Simulation summary

When In3AsS3 [R3m] is calculated with DFT-r2SCAN, the formation enthalpy is -0.63 eV atom⁻¹.